Simulation summary

A freestanding sheet of monoclinic As2Se3 (No. 14) (1 layer) was studied in PBE+D3(BJ), where its energy of cleavage equals 0.4 J m⁻².

A freestanding sheet of orthorhombic TlI (thallium iodide) (No. 63) (2 layers) was studied in rev-vdW-DF2, where its energy of cleavage equals 0.3 J m⁻².

Within PBE+D3(BJ), a freestanding sheet of monoclinic TaMoS4 (tantalum molybdenum sulfide) (No. 6) (1 layer) is found to have an energy of cleavage of 0.6 J m⁻².

Within PBE+D3(BJ), a freestanding sheet of monoclinic ZrVS2Se2 (No. 6) (2 layers) is found to have an energy of cleavage of 0.5 J m⁻².